Simulation summary

ωB97M-V//ωB97X-D3(BJ) run on gas-phase ion-pair formation e⁻ + AlMe2I → AlMe2⁺ + I⁻ + e⁻ (remark: not checked against measurements) finished: reaction threshold energy from thermochemistry at 0 K = 6.85 eV
r²SCAN+rVV10 run on clean Ru(0001) surface, reaction RuO4 → RuO3* + O* at a full inhibitor layer of N,N-dimethylaniline (bound by PhNMe2 → C8H10N* + ½ H2; 1.9 per nm²), 1.57 nm² cell (remark: not checked against measurements; from a constrained structure, not a true saddle; other bonds change too; the inhibitors move aside, over an unknown barrier) finished: transition-state energy referenced to the reactants at infinite separation = -2.65 eV, ΔE‡ (from the adsorbed state) = 0.02 eV, transition-state energy difference between the inhibited and uninhibited surfaces (inhibited − uninhibited, each at its best site) = 2.61 eV
harmonic transition-state theory on RPBE//rev-vdW-DF2 run on Zn(C2H5)2F* + MoOF3* → MoO(C2H5)F3* + Zn(C2H5)F* on Mo(110) (remark: the barrier may be far too high, as the path may not begin at the reactant's lowest pose; only an estimate, as no saddle converged) finished: log10 kb (s⁻¹ per site, unit coverages) at 300 °C = 4.4
DFT (LDA) run on CaTiO3 with the perovskite structure, (001) film clamped to the lattice of SrRuO3, space group Pmn21, pseudocubic axes a ≤ b (remark: not checked against measurements) finished: length of lattice vector a = 3.864 Å, unit cell parameter b = 3.864 Å, c-axis length = 3.703 Å, Vf.u. = 55.30 Å3, mean interoctahedral B–X–B bond angle = 153.1 °
PBEsol + Kubo-Greenwood run on TaN (space group Fm-3m), randomly placed N vacancies, 12.0 per 100 lattice sites, or 24% of the N sites, atoms at rest, averaged over directions (remark: not checked against measurements; the perfect host distorts too; part may come from the host's own distortion) finished: electrical resistivity in the T → 0 limit = 144 μΩ-cm, ρ_res/c (c = defect concentration) = 12 μΩ cm per % of sites
optB88-vdW//rev-vdW-DF2 run on Al(C2H5)2(acac) adsorbed on Al-terminated θ-CuAl2(001), acac: acetylacetonate (remark: the same calculation in rev-vdW-DF2 missed its lab check) finished: adsorption energy E_ads (negative = bound) = -2.22 eV, formation energy referenced to solid Al and gas-phase CH4, H2O and H2 = 3.63 eV
HSE06 (relaxed in HSE06) run on N on O's site in amorphous In-Ga-Zn oxide (In:Ga:Zn = 5:1:3), at an O site originally bonded to Zn at 2.06 Å, In at 2.09 Å, In at 2.12 Å, In at 2.46 Å (remark: a learned potential made the glass; not checked against measurements, and a related check on crystals missed; one site in one model) finished: U_eff = 0.33 eV
r²SCAN+rVV10 run on a-SiO2 with a surface OH coverage of 4.1 per nm², reaction [C2H3O2]* + Hf(NEtMe)4 → NEtMe* + [C2H3O2]Hf(NEtMe)3 (Hf(NEtMe)4 = tetrakis(ethylmethylamido)hafnium) at a full inhibitor layer of acetic acid (bound by AcOH + OH* → C2H3O2* + H2O; 3.4 per nm²), 1.45 nm² cell (remark: not checked against measurements; an unconfirmed saddle; one patch of a glass that a learned potential made; the slab has a lower form) finished: transition-state energy referenced to the reactants at infinite separation = -0.26 eV, ΔE‡ (from the adsorbed state) = 0.76 eV
PBE0-D3(BJ)//ωB97X-D3(BJ) run on gas-phase ion-pair formation e⁻ + AlH(NHtBu) → AlH⁻ + NHtBu⁺ (rearranged) + e⁻ (remark: not checked against measurements) finished: reaction threshold energy from thermochemistry at 0 K = 7.47 eV
DFT-r2SCAN run on amorphous In2O3 with an O vacancy, Fermi level at the conduction band minimum, against ½O2 (remark: a learned potential made the glass; not checked against measurements) finished: σ(E_f) over sites, q = +2 = 0.61 eV
scalar-relativistic r²SCAN run on isolated neutral Y–Pb atom pair, lowest electronic state found finished: highest occupied molecular orbital energy at a separation of 0.35 Å = -3.53 eV, highest occupied molecular orbital energy at a separation of 0.4 Å = -2.37 eV, highest occupied molecular orbital energy at a separation of 0.45 Å = -3.05 eV, highest occupied molecular orbital energy at a separation of 0.5 Å = -3.32 eV, highest occupied molecular orbital energy at a separation of 0.6 Å = -3.76 eV, highest occupied molecular orbital energy at a separation of 0.7 Å = -4.34 eV
LAK on r²SCAN geometries run on germanium (space group Fd-3m) substitutionally doped with lead to 6.8×10²⁰ atoms/cm³ (1.56 atomic percent), regularly spaced neutral dopants, constrained to the pristine r2SCAN cell, no SO coupling, CBM assigned to the L point (remark: not checked against measurements) finished: folding-corrected conduction band slope dE/dk relative to the undoped band's, at the energy one electron per dopant would fill up to = 1, spectral weight retained by the unfolded CB at the energy that one electron per dopant would fill it to = 98 %, Pb-derived fraction of the conduction band (CB) at the nominal Fermi level for one electron per impurity = 1.3 %, pre-doping CB weight on the replaced atom at EF for 1 e⁻ per dopant = 1.6 %
r²SCAN+rVV10 run on hydroxylated m-ZrO2(-111) slab carrying 4.5 bridging OH per nm², tetrakis(dimethylamido)hafnium adsorbed on a full inhibitor layer of aniline (bound by aniline + OH* → C6H6N* + H2O; 2.3 per nm²), less one molecule per cell,, 1.33 nm² cell (remark: not checked against measurements) finished: energy of molecular adsorption, with negative values meaning bound = -1.16 eV
r²SCAN+rVV10 on r²SCAN geometries run on single interstitial La atom in a-Ta2O5, charge +3, Fermi level at mid-gap, mean over cells' lowest sites (remark: not checked against measurements; a learned potential made the glass; the glass settled further in some cells) finished: insertion energy relative to bulk La = -8.00 eV, E_sol vs. isolated La atom = -12.22 eV
DFT-r2SCAN run on amorphous phase of In-Ga-Zn-O with 10:1:1 cation stoichiometry, O atom (bonded to 2 In and 1 Ga; 2.94 Å from the defect) at an O vacancy (charge +2; the missing O was bonded to 2 In and 1 Zn; nearest metals In at 2.1 Å, Zn at 2.2 Å, In at 2.6 Å, In at 3.3 Å and In at 3.4 Å) (remark: such values missed their lab check; a learned potential made the glass) finished: NQCC C_Q for ¹⁷O = 4.47 MHz, quadrupolar asymmetry = 0.84
ωB97M-V//ωB97X-D3(BJ) run on gas-phase negative ion formation via e⁻ + TiOI2 → TiOI + I⁻ (remark: not checked against measurements; unsure, as CCSD(T) disagrees) finished: reaction threshold energy from thermochemistry at 0 K = -0.21 eV